DFT results

Formula, Symmetry, Functional, Calculated band gap E_g [eV]
MgCd3ZnTe5, #8, GGA-PBE, 1.11